Computed values

AlN, Br_N, charge state +2, free-carrier scattering neglected, defect concentration 1 × 10²⁰ cm⁻³, directionally averaged; r2SCAN + T-matrix and Boltzmann transport (remark: this method missed its lab check on dopants that give free carriers); phonon thermal conductivity at 300 K with the defect's mass mismatch but unchanged force constants 160 W/m·K
the gas-phase ion-pair formation e⁻ + IrCp(CNMe) → Ir(CNMe)⁺ + Cp⁻ + e⁻, CNMe: methyl isocyanide; r2SCAN-D4//ωB97X-D3(BJ) (remark: not checked against measurements; a ground state's spin is unsure); thermochemical reaction threshold ΔE(0 K) 8.95 eV
the gas-phase dissociation nPr⁺ (rearranged) → C2H4 + CH3⁺, parent molecule: propyl radical; ωB97M-V//ωB97X-D3(BJ) (remark: not checked against measurements); dissociation energy (T = 0 K) 3.67 eV
unmodified copper (111), ordered monolayer of the thiol C8H18S (R-SH → RS* + ½ H2, R = octyl), Γ = 5.21 molecules nm⁻², 2/cell; BEEF-vdW on rev-vdW-DF2 geometries (remark: not checked against measurements); WF of the uncoated surface 4.99 eV
monoclinic P21/c HfO2 co-doped with La (9.38%) and P (9.38%) on the cation sublattice, unstressed, disorder represented by a single Hf26La3P3O64 quasirandom cell; r2SCAN+rVV10; mass density 8.979 g/cm³; effective frequency of the polar phonons 313 cm⁻¹
substitutional F on one Si site 4.4 Å below the Si-terminated (112) surface of tetragonal MoSi2; rev-vdW-DF2; z(F) − z(top atoms of clean surface) -4.11 Å; off-site displacement of F 0.51 Å; F–Mo NN distance 2.15 Å; F–Si NN distance 2.48 Å; QTAIM charge of F -0.77 e; largest atomic displacement in the host lattice 0.23 Å
the reaction BBr3* → BBr2* + Br* on Mo(321); harmonic transition-state theory on r2SCAN+rVV10//rev-vdW-DF2 (remark: the same calculation in rev-vdW-DF2 missed its lab check on barriers; no saddle, as the path falls straight to the products; a reactant or product has no intact minimum; further bonds break past the saddle); log10 of the reverse rate constant in s⁻¹ at 300 °C, per site at unit coverages 2.8
transition state in the aqueous oxidation of the Si-Si bond of Si(SiH3)F2-SiH3 (a cluster model of silicon) by Br2, 3 further explicit waters, etchant at 1 mol/L, one-step oxidation; at this point: Si-O forms, Si-Br forms, Si-Si breaks, Br-Br breaks and H transfer; B3LYP-D4/C-PCM; distance between the central Si and the leaving Si 2.409 Å; magnitude of the imaginary wavenumber 75 cm⁻¹; forming Si–O bond distance 1.997 Å; angle between the incoming and leaving groups at the reaction center 84 °
CHC(ads) → C2(ads) + H(ads) on the Rh(211) surface; RPBE//rev-vdW-DF2; Ea from the adsorbed reactant 1.13 eV
otherwise H-passivated Si(001)-2×1 surface, reaction SnH3* → SnH* + H2(g) (elimination from an adsorbed fragment; the group's H leaves with one of its own H atoms) at the two atoms of one dimer (Si-SnH3 and Si-H), 2.36 nm² surface cell; rev-vdW-DF2//r2SCAN+rVV10 (remark: not checked against measurements; a higher saddle may lie on the way; a lower path may exist; the surface rearranged as it relaxed); activation energy Ea 1.16 eV; reverse reaction barrier relative to the adsorbed product state 0.78 eV
alpha-Ga2O3, K_i, Δμi = 0 for all elements, relative to the elemental phases; HSE06 (remark: a lower state may be missing; not checked against measurements); E_form (EF at midgap) 5.25 eV; defect charge state q (EF at midgap) 1 e; formation energy (charge +1, Fermi level at VBM) 2.93 eV
bare W(110) slab, reaction Hf(MeCp)2Me(OMe) → Hf(MeCp)2(OMe)* + Me* (Hf(MeCp)2Me(OMe) = methoxo(methyl)bis(methylcyclopentadienyl)hafnium) at a full inhibitor layer of trimethoxy(propyl)silane (bound by Si(nPr)(OMe)3 → SiC5H13O2* + CH2O* + ½ H2; 2.0 per nm²), 1.48 nm² supercell; optB88-vdW//r2SCAN+rVV10 (remark: not checked against measurements; a product has no bond to the surface, and might desorb; the inhibitors move aside, over an unknown barrier); energy of the adsorbed products relative to the separated reactants -0.38 eV